Relaxed structures from a DFT study of interstitial Cu at the Ga core of the Lomer edge dislocation in GaP (F-43m)

They can include metastable forms and reference structures, such as a clean host or a free molecule. Learned potentials proposed many of the starting structures, and made any amorphous part.

The defect in the dipole's cell (CuGa280P280, charge +3), relaxed in r2SCAN:
561
Lattice="19.1433 -19.3605 -1.9294 19.1434 19.3605 1.9258 0 0 15.4207" pbc="T T T"
Ga 11.423 -1.121 -0.05
Ga 19.155 -17.295 -0.001
P 17.356 -15.858 0.002
P 21.172 -15.908 -0.001
Ga 19.653 -11.763 0.002
Ga 23.488 -11.793 0
Ga 15.908 -11.666 0.004
Ga 12.145 -11.503 0.005
P 25.493 -10.457 -0.009
P 21.59 -10.381 0.002
P 14.076 -10.255 0.004
P 17.816 -10.328 0.005
P 10.206 -10.247 0.005
Ga 8.29 -6.416 0.002
Ga 12.122 -6.423 0.005
Ga 15.893 -6.319 0.006
Ga 19.619 -6.233 0.005
Ga 23.466 -6.21 -0.001
Ga 27.387 -6.124 -0.004
Ga 31.32 -6.124 -0.004
P 10.209 -5.158 -0.001
P 6.464 -5.01 -0.014
P 13.962 -5.035 0.001
P 17.68 -4.854 0.009
P 21.484 -4.829 0.002
P 25.365 -4.769 -0.001
P 33.341 -4.769 -0.002
P 29.353 -4.654 -0.003
Ga 8.997 -1.098 -0.047
Ga 5.28 -0.778 -0.008
Ga 15.2 -0.833 0.037
Ga 1.438 -0.711 0.001
Ga 18.998 -0.721 0.006
Ga 22.859 -0.67 0.003
Ga 35.853 -0.667 -0.001
Ga 26.796 -0.572 0.001
Ga 31.912 -0.571 0
P 13.108 0.459 0.076
P 18.771 -18.637 1.928
Ga 17.578 -14.5 1.929
Ga 21.389 -14.541 1.927
P 23.403 -13.195 1.924
P 19.537 -13.13 1.929
P 15.832 -12.986 1.932
Ga 10.205 -8.966 1.934
Ga 14.074 -8.971 1.933
Ga 17.83 -8.995 1.933
Ga 21.607 -8.996 1.929
Ga 25.492 -9.023 1.92
Ga 29.352 -9.03 1.919
P 8.271 -7.7 1.929
P 12.143 -7.705 1.932
P 15.948 -7.621 1.936
P 19.697 -7.592 1.933
P 23.538 -7.613 1.925
P 27.421 -7.563 1.922
Ga 6.536 -3.726 1.917
Ga 13.886 -3.744 1.926
Ga 17.519 -3.512 1.941
Ga 21.315 -3.458 1.93
Ga 25.241 -3.372 1.927
Ga 33.469 -3.372 1.926
Ga 29.355 -3.222 1.926
P 11.956 -2.461 1.851
P 8.473 -2.444 1.852
P 4.898 -2.126 1.917
P 19.31 -2.068 1.934
P 23.162 -2.03 1.93
P 35.546 -2.029 1.927
P 27.162 -1.923 1.928
P 31.546 -1.924 1.927
Ga 7.85 1.863 1.877
Ga 12.557 1.884 1.907
Ga 3.868 2.028 1.918
Ga 16.553 2.027 1.928
Ga 20.407 2.066 1.93
Ga 24.184 2.124 1.93
Ga 34.519 2.124 1.927
Ga 27.701 2.583 1.93
Ga 30.999 2.58 1.93
P 10.209 2.986 1.905
P 5.982 3.345 1.924
P 14.436 3.345 1.935
P 18.388 3.454 1.933
P 22.202 3.504 1.931
P 25.76 3.782 1.931
P 32.94 3.779 1.93
P 29.35 4.129 1.93
Ga 8.269 7.42 1.91
Ga 12.137 7.416 1.911
Ga 16.069 7.573 1.933
Ga 19.906 7.603 1.932
Ga 23.649 7.699 1.931
Ga 27.411 7.859 1.931
P 10.205 8.88 1.917
P 14.06 8.9 1.92
P 17.968 8.982 1.931
P 21.742 9.039 1.93
P 25.481 9.109 1.929
Ga 19.951 13.14 1.928
Ga 23.677 13.061 1.926
Ga 16.098 13.153 1.927
P 18.079 14.536 1.927
P 21.89 14.524 1.925
Ga 10.206 -3.931 1.95
P 15.541 -2.159 1.956
P 25.492 -10.453 3.848
Ga 10.208 4.482 3.838
P 8.247 5.977 3.843
P 12.166 5.978 3.848
Ga 19.158 -17.294 3.857
P 17.358 -15.859 3.856
P 21.175 -15.907 3.854
Ga 19.654 -11.764 3.857
Ga 23.493 -11.797 3.851
Ga 15.907 -11.665 3.86
Ga 12.144 -11.503 3.861
P 21.593 -10.385 3.854
P 14.074 -10.253 3.863
P 17.816 -10.328 3.861
P 10.205 -10.246 3.863
Ga 8.274 -6.432 3.861
Ga 12.136 -6.436 3.864
Ga 15.888 -6.313 3.863
Ga 19.615 -6.23 3.862
Ga 23.464 -6.208 3.852
Ga 27.386 -6.124 3.851
Ga 31.32 -6.125 3.851
P 10.207 -5.191 3.862
P 6.461 -5.011 3.858
P 13.955 -5.022 3.867
P 17.675 -4.849 3.87
P 21.481 -4.828 3.857
P 25.364 -4.769 3.854
P 33.341 -4.769 3.853
P 29.353 -4.655 3.852
Ga 8.418 -1.405 3.866
Ga 11.995 -1.413 3.861
Ga 5.222 -0.805 3.855
Ga 15.193 -0.807 3.872
Ga 1.433 -0.715 3.857
Ga 18.985 -0.718 3.86
Ga 22.851 -0.668 3.857
Ga 35.854 -0.667 3.854
Ga 26.792 -0.572 3.856
Ga 31.912 -0.571 3.855
P 7.391 0.595 3.855
P 13.016 0.593 3.868
P 3.485 0.694 3.856
P 16.93 0.692 3.863
P 20.788 0.723 3.859
P 24.666 0.793 3.858
P 34.036 0.793 3.855
P 28.23 1.303 3.857
P 30.469 1.301 3.857
Ga 6.149 4.734 3.851
Ga 14.263 4.741 3.861
Ga 18.169 4.824 3.86
Ga 21.98 4.863 3.859
Ga 25.66 5.101 3.858
Ga 33.04 5.098 3.857
Ga 29.35 5.373 3.858
P 16.155 6.169 3.857
P 20.021 6.234 3.859
P 23.724 6.378 3.859
P 27.418 6.581 3.859
P 31.282 6.58 3.859
Ga 14.066 10.338 3.85
Ga 17.955 10.37 3.858
Ga 21.732 10.375 3.858
Ga 25.483 10.395 3.857
P 16.021 11.748 3.854
P 12.139 11.798 3.851
P 19.864 11.777 3.857
P 23.614 11.75 3.856
Ga 18.253 15.907 3.856
Ga 22.062 15.87 3.853
P 20.257 17.3 3.854
P 18.772 -18.639 5.783
Ga 17.576 -14.501 5.784
Ga 21.386 -14.54 5.782
P 23.397 -13.191 5.778
P 19.534 -13.13 5.783
P 15.831 -12.987 5.786
Ga 10.204 -8.963 5.791
Ga 14.07 -8.968 5.792
Ga 17.825 -8.991 5.788
Ga 21.605 -8.997 5.78
Ga 25.486 -9.014 5.773
Ga 29.351 -9.025 5.777
P 8.271 -7.696 5.797
P 12.14 -7.699 5.799
P 15.942 -7.616 5.793
P 19.695 -7.593 5.785
P 23.533 -7.609 5.778
P 27.419 -7.561 5.778
Ga 10.205 -3.932 5.774
Ga 6.529 -3.734 5.803
Ga 13.881 -3.737 5.806
Ga 17.498 -3.493 5.794
Ga 21.307 -3.456 5.784
Ga 25.237 -3.372 5.782
Ga 33.469 -3.371 5.781
Ga 29.354 -3.222 5.781
P 4.899 -2.126 5.795
P 15.512 -2.129 5.808
P 19.3 -2.062 5.788
P 23.156 -2.029 5.784
P 35.546 -2.028 5.782
P 27.159 -1.923 5.783
P 31.545 -1.924 5.782
Ga 7.867 1.879 5.821
Ga 12.531 1.887 5.828
Ga 3.874 2.031 5.791
Ga 16.536 2.035 5.795
Ga 20.399 2.068 5.787
Ga 24.18 2.125 5.785
Ga 34.52 2.124 5.783
Ga 27.7 2.582 5.784
Ga 30.998 2.58 5.785
P 10.203 3.013 5.777
P 5.988 3.348 5.78
P 14.42 3.347 5.785
P 18.38 3.454 5.787
P 22.198 3.503 5.786
P 25.758 3.781 5.785
P 32.94 3.779 5.784
P 29.35 4.128 5.785
Ga 8.27 7.43 5.774
Ga 12.143 7.433 5.779
Ga 16.066 7.569 5.783
Ga 19.905 7.602 5.786
Ga 23.649 7.7 5.786
Ga 27.41 7.859 5.787
P 10.206 8.888 5.778
P 14.065 8.907 5.781
P 17.966 8.98 5.784
P 21.742 9.04 5.787
P 25.481 9.111 5.788
Ga 19.95 13.14 5.784
Ga 23.673 13.057 5.785
Ga 16.096 13.151 5.783
P 18.078 14.535 5.783
P 21.89 14.524 5.784
P 8.463 -2.457 5.874
P 11.95 -2.457 5.872
Ga 19.15 -17.295 7.711
P 17.352 -15.859 7.711
P 21.163 -15.907 7.708
Ga 19.649 -11.763 7.71
Ga 23.483 -11.79 7.703
Ga 15.905 -11.666 7.714
Ga 12.143 -11.503 7.715
P 21.586 -10.38 7.707
P 25.479 -10.441 7.699
P 14.073 -10.255 7.717
P 17.813 -10.328 7.713
P 10.205 -10.247 7.718
Ga 8.29 -6.41 7.724
Ga 12.117 -6.414 7.726
Ga 15.88 -6.307 7.723
Ga 19.613 -6.23 7.712
Ga 23.463 -6.208 7.708
Ga 27.385 -6.123 7.707
Ga 31.319 -6.123 7.707
P 10.205 -5.145 7.735
P 6.467 -5.002 7.745
P 13.949 -5.016 7.741
P 17.672 -4.85 7.713
P 21.48 -4.828 7.711
P 25.362 -4.769 7.709
P 33.341 -4.769 7.709
P 29.352 -4.654 7.708
Ga 5.285 -0.777 7.719
Ga 15.121 -0.772 7.726
Ga 1.442 -0.71 7.713
Ga 18.973 -0.712 7.715
Ga 22.847 -0.667 7.712
Ga 35.855 -0.666 7.709
Ga 26.791 -0.572 7.71
Ga 31.912 -0.572 7.71
P 7.393 0.537 7.713
P 13.007 0.542 7.723
P 3.496 0.68 7.711
P 16.913 0.68 7.714
P 20.783 0.722 7.713
P 24.664 0.793 7.712
P 34.036 0.792 7.709
P 28.229 1.303 7.712
P 30.468 1.301 7.712
Ga 10.202 4.488 7.703
Ga 6.142 4.738 7.708
Ga 14.265 4.746 7.706
Ga 18.168 4.824 7.714
Ga 21.98 4.863 7.713
Ga 25.659 5.101 7.713
Ga 33.038 5.098 7.712
Ga 29.349 5.372 7.713
P 8.24 5.983 7.704
P 12.165 5.982 7.708
P 16.157 6.171 7.711
P 20.021 6.234 7.713
P 23.724 6.378 7.713
P 27.417 6.581 7.714
P 31.281 6.58 7.713
Ga 14.067 10.34 7.71
Ga 17.955 10.368 7.711
Ga 21.734 10.378 7.715
Ga 25.484 10.397 7.717
P 16.022 11.748 7.711
P 12.139 11.799 7.709
P 19.864 11.776 7.712
P 23.617 11.755 7.719
Ga 18.253 15.907 7.711
Ga 22.062 15.871 7.714
P 20.258 17.3 7.712
Ga 8.988 -1.118 7.771
Ga 11.402 -1.107 7.757
P 18.762 -18.64 9.637
Ga 17.569 -14.501 9.639
Ga 21.371 -14.54 9.635
P 23.376 -13.181 9.63
P 19.525 -13.126 9.637
P 15.827 -12.986 9.642
Ga 10.205 -8.963 9.646
Ga 14.069 -8.966 9.644
Ga 17.827 -8.994 9.641
Ga 21.604 -8.996 9.637
Ga 25.486 -9.017 9.633
Ga 29.349 -9.026 9.632
P 8.273 -7.695 9.648
P 12.139 -7.7 9.648
P 15.946 -7.62 9.645
P 19.695 -7.591 9.64
P 23.533 -7.61 9.636
P 27.418 -7.56 9.634
Ga 17.508 -3.503 9.639
Ga 21.311 -3.456 9.639
Ga 25.238 -3.372 9.637
Ga 33.469 -3.371 9.636
Ga 29.354 -3.222 9.636
P 11.952 -2.399 9.65
P 4.895 -2.121 9.636
P 15.531 -2.147 9.624
P 19.306 -2.066 9.638
P 23.159 -2.03 9.638
P 35.545 -2.029 9.636
P 27.16 -1.923 9.637
P 31.545 -1.924 9.637
Ga 7.812 1.86 9.64
Ga 12.565 1.904 9.621
Ga 3.855 2.026 9.64
Ga 16.552 2.026 9.639
Ga 20.405 2.066 9.641
Ga 24.183 2.124 9.64
Ga 34.517 2.123 9.638
Ga 27.699 2.582 9.639
Ga 30.997 2.58 9.639
P 10.188 2.994 9.627
P 5.96 3.352 9.633
P 14.444 3.354 9.634
P 18.387 3.453 9.641
P 22.201 3.503 9.641
P 25.758 3.781 9.64
P 32.938 3.779 9.639
P 29.349 4.128 9.64
Ga 8.251 7.448 9.622
Ga 12.136 7.424 9.642
Ga 16.065 7.572 9.637
Ga 19.905 7.603 9.639
Ga 23.649 7.699 9.641
Ga 27.41 7.859 9.641
P 10.202 8.888 9.634
P 14.059 8.904 9.639
P 17.966 8.981 9.639
P 21.742 9.039 9.64
P 25.481 9.11 9.643
Ga 19.95 13.139 9.64
Ga 16.098 13.153 9.638
P 18.079 14.535 9.639
P 21.889 14.522 9.641
Ga 10.197 -3.861 9.663
Ga 6.58 -3.67 9.668
Ga 13.844 -3.696 9.665
P 8.473 -2.371 9.691
Ga 23.681 13.065 9.651
P 13.101 0.51 11.517
Ga 10.119 4.491 11.527
Ga 14.263 4.751 11.543
P 8.201 6.004 11.542
Ga 19.134 -17.295 11.565
P 17.341 -15.858 11.567
P 21.131 -15.902 11.565
Ga 19.65 -11.764 11.566
Ga 23.485 -11.794 11.563
Ga 15.905 -11.665 11.569
Ga 12.144 -11.503 11.57
P 25.485 -10.45 11.561
P 21.588 -10.382 11.565
P 14.074 -10.253 11.571
P 17.815 -10.328 11.569
P 10.206 -10.248 11.572
Ga 8.29 -6.406 11.573
Ga 12.123 -6.413 11.573
Ga 15.885 -6.309 11.57
Ga 19.615 -6.229 11.567
Ga 23.464 -6.208 11.564
Ga 27.386 -6.123 11.562
Ga 31.32 -6.123 11.562
P 10.21 -5.154 11.574
P 6.465 -5.003 11.573
P 13.959 -5.021 11.573
P 17.676 -4.849 11.569
P 21.482 -4.828 11.566
P 25.364 -4.769 11.564
P 33.341 -4.768 11.564
P 29.352 -4.654 11.563
Ga 11.479 -1.203 11.6
Ga 8.976 -1.081 11.623
Ga 15.229 -0.869 11.575
Ga 5.263 -0.782 11.558
Ga 1.433 -0.71 11.566
Ga 18.994 -0.722 11.567
Ga 22.856 -0.67 11.566
Ga 35.851 -0.667 11.564
Ga 26.794 -0.572 11.565
Ga 31.911 -0.572 11.564
P 7.339 0.542 11.562
P 3.475 0.678 11.564
P 16.939 0.675 11.566
P 20.798 0.72 11.567
P 24.671 0.792 11.567
P 34.032 0.792 11.564
P 28.23 1.304 11.567
P 30.468 1.3 11.566
Ga 6.108 4.743 11.556
Ga 18.174 4.824 11.565
Ga 21.983 4.862 11.568
Ga 25.66 5.101 11.567
Ga 33.036 5.098 11.567
Ga 29.348 5.372 11.568
P 12.139 5.955 11.568
P 16.157 6.175 11.565
P 20.023 6.236 11.567
P 23.725 6.378 11.568
P 27.417 6.581 11.568
P 31.279 6.58 11.568
Ga 14.068 10.341 11.564
Ga 17.954 10.369 11.567
Ga 21.732 10.376 11.569
Ga 25.487 10.4 11.57
P 16.022 11.749 11.566
P 23.614 11.75 11.573
P 12.138 11.799 11.564
P 19.864 11.776 11.568
Ga 18.254 15.909 11.566
Ga 22.068 15.878 11.565
P 20.256 17.3 11.565
Cu 10.931 1.159 12.459
P 9.925 2.963 13.395
P 18.767 -18.64 13.494
Ga 17.572 -14.501 13.494
Ga 21.377 -14.54 13.492
P 23.386 -13.185 13.494
P 19.529 -13.127 13.496
P 15.829 -12.985 13.497
Ga 10.206 -8.963 13.498
Ga 14.071 -8.966 13.498
Ga 17.829 -8.994 13.497
Ga 21.606 -8.997 13.493
Ga 25.488 -9.019 13.488
Ga 29.35 -9.027 13.485
P 8.274 -7.697 13.496
P 12.141 -7.7 13.498
P 15.948 -7.62 13.496
P 19.697 -7.592 13.496
P 23.535 -7.611 13.492
P 27.42 -7.562 13.489
Ga 10.208 -3.876 13.494
Ga 6.569 -3.683 13.488
Ga 13.868 -3.726 13.5
Ga 17.519 -3.51 13.502
Ga 21.316 -3.458 13.495
Ga 25.241 -3.372 13.492
Ga 33.469 -3.37 13.492
Ga 29.355 -3.221 13.491
P 8.469 -2.403 13.499
P 11.982 -2.438 13.511
P 15.542 -2.16 13.522
P 4.897 -2.119 13.491
P 19.313 -2.068 13.497
P 23.163 -2.031 13.494
P 35.545 -2.029 13.492
P 27.163 -1.923 13.493
P 31.545 -1.924 13.492
Ga 13.072 1.695 13.541
Ga 7.689 1.9 13.471
Ga 3.81 2.028 13.49
Ga 16.643 2.015 13.502
Ga 20.435 2.062 13.496
Ga 24.194 2.124 13.495
Ga 34.511 2.123 13.493
Ga 27.703 2.583 13.495
Ga 30.996 2.579 13.495
P 5.866 3.373 13.488
P 14.585 3.405 13.499
P 18.439 3.464 13.497
P 22.22 3.506 13.496
P 25.765 3.783 13.496
P 32.935 3.78 13.495
P 29.351 4.129 13.495
Ga 8.259 7.433 13.482
Ga 12.139 7.422 13.483
Ga 16.064 7.571 13.494
Ga 19.905 7.601 13.496
Ga 23.65 7.7 13.496
Ga 27.41 7.858 13.497
P 10.203 8.883 13.487
P 14.06 8.904 13.491
P 17.965 8.979 13.495
P 21.741 9.037 13.496
P 25.482 9.11 13.497
Ga 19.953 13.143 13.494
Ga 23.682 13.068 13.497
Ga 16.099 13.154 13.493
P 18.08 14.536 13.494
P 21.891 14.527 13.494
P 7.373 0.537 15.399
P 3.486 0.677 15.421
P 16.949 0.668 15.433
P 20.802 0.719 15.426
P 24.673 0.793 15.424
P 34.034 0.792 15.421
P 28.231 1.304 15.422
P 30.469 1.301 15.423
Ga 10.182 4.428 15.387
Ga 6.121 4.737 15.417
Ga 14.279 4.752 15.447
Ga 18.178 4.824 15.428
Ga 21.985 4.862 15.424
Ga 25.661 5.101 15.424
Ga 33.037 5.098 15.423
Ga 29.35 5.373 15.423
P 12.155 5.947 15.396
P 8.237 5.961 15.398
P 16.166 6.178 15.427
P 20.027 6.236 15.425
P 23.726 6.378 15.424
P 27.419 6.581 15.424
P 31.281 6.58 15.424
Ga 14.068 10.34 15.418
Ga 17.955 10.369 15.422
Ga 21.732 10.376 15.423
Ga 25.486 10.399 15.424
P 16.022 11.749 15.42
P 23.614 11.75 15.421
P 12.138 11.798 15.418
P 19.864 11.776 15.421
Ga 18.255 15.91 15.421
Ga 22.07 15.881 15.42
P 20.256 17.3 15.421
